Computed values

RhMgCuF6 (space group P4_2nm, tetragonal), evaluated at temperature T = 300 K by DFT (r2SCAN) → frequency ω at which the normalized cumulative κL of 100 nm grains reaches 50% 63 cm⁻¹, frequency ω at which the normalized cumulative κL of 100 nm grains reaches 90% 157 cm⁻¹
ScCuSeS (space group C2/m, monoclinic) by r2SCAN with spin–orbit coupling (remark: The undoped crystal's own electrons and holes change the coefficient by 10 μV/K or more up to 10¹⁸ per cm³ at 900 K, and the second set's often at heavier doping and lower temperature too. Those values hang on the gap, and on giving electrons and holes the same relaxation time. r2SCAN usually makes a gap too narrow. HSE06 gives these bands a gap of 1.63 eV) → undoped electrical conductivity over relaxation time at 600 K 0.00060 ×10¹⁸ per Ω m s, undoped electrical conductivity over relaxation time at 900 K 0.026 ×10¹⁸ per Ω m s
MoHoB4 (space group Pbam, orthorhombic), evaluated at temperature T = 300 K by DFT (r2SCAN) → κ_lat (a axis) 31 W m⁻¹ K⁻¹, κph ∥ b 28 W m⁻¹ K⁻¹, κL along c 36 W m⁻¹ K⁻¹
LiSiON (space group Pca21) by DFT (r2SCAN) → heat of formation -2.04 eV per atom